Computed values

SnS-structured monolayer PbSnSSe with Sn and S uppermost and Pb and Se lowermost (polar shift along the rectangular-cell diagonal, fully relaxed) was studied in DFT (r2SCAN) (remark: not checked against measurements), where its energy relative to the polar form equals 27.23 meV per 4-atom cell. Janus monolayer Sn2SeTe of SnS type with Sn–Se in the top sublayer and Sn–Te in the bottom sublayer (in a form that is relaxed from a start with the two planes slid opposite ways, and the metals close together between the chalcogens, on the polar form's lattice) was studied in DFT (LDA) (remark: not checked against measurements), where its energy relative to the polar form equals 198.57 meV per 4-atom cell. Within DFT (PBEsol), SnS-structured monolayer PbGeSSe with Ge and Se uppermost and Pb and S lowermost (in a form that is relaxed from a start with the two planes slid opposite ways, and the metals close together between the chalcogens, on the polar form's lattice) (remark: not checked against measurements) is found to have an energy relative to the polar form of 396.47 meV per 4-atom cell. monolayer SnSe in the SnS structure (at +2% biaxial strain, in a form that is relaxed from a start with the two planes slid opposite ways, and the metals close together between the chalcogens, on the polar form's lattice) was studied in DFT (r2SCAN) (remark: not checked against measurements), where its energy relative to the polar form equals 151.75 meV per 4-atom cell. the SnS-type monolayer SnSiS2 with Si and S in the upper half and Sn and S in the lower half (without the polar distortion, lattice held at that of the polar form) was studied in DFT (r2SCAN) (remark: not checked against measurements; the gap closes away from the polar form, so it's sensitive to the k-mesh), where its energy relative to the polar form equals 1129.20 meV per 4-atom cell. an SnS-type monolayer of PbGeTe2 (Ge and Te above, Pb and Te below) (in a form that is relaxed from a start with the two planes slid opposite ways, and the metals close together between the chalcogens, on the polar form's lattice) was studied in DFT (LDA) (remark: not checked against measurements), where its energy relative to the polar form equals 224.11 meV per 4-atom cell. Within DFT (r2SCAN), the SnS-type monolayer PbSnTe2 with Sn and Te in the upper half and Pb and Te in the lower half (undisplaced configuration, lattice relaxed independently) (remark: not checked against measurements) is found to have an energy relative to the polar form of 9.56 meV per 4-atom cell. SnS-structured monolayer SiGeSeTe with Si and Se uppermost and Ge and Te lowermost (without the polar distortion, lattice held at that of the polar form) was studied in DFT (LDA) (remark: not checked against measurements; the gap closes away from the polar form, so it's sensitive to the k-mesh; the gap closes, so it's sensitive to the k-mesh), where its energy relative to the polar form equals 112.56 meV per 4-atom cell.